Simulation summary

Compound & Symmetry & Theory & Result \\
\hline
monoclinic CaCoF₅ & P2₁/c & r²SCAN+U shifted to the HSE06 gap & 589 nm refractive index for polarization 6° off the c-axis 1.51; refractive index nearly perpendicular to (100) at a wavelength of 589 nm 1.55; nb(589 nm) 1.56 \\
tetragonal Na₄SnS₄ (sodium tetrathiostannate) & P4̄2₁c & r²SCAN shifted to the HSE06 gap & n⊥c (λ = 589 nm) 2.10; refractive index nc at 589 nm 2.09 \\
tetragonal LiLaOSe & P4/nmm & r²SCAN shifted to the HSE06 gap & n⊥c (λ = 589 nm) 2.36; refractive index nc at 589 nm 2.29 \\
BaSrMgAsP & Cmc21 & r²SCAN+rVV10 shifted to the HSE06 gap & real part of the refractive index for E ∥ a at 589 nm 3.40; nb(589 nm) 3.34; refractive index nc at 589 nm 3.43 \\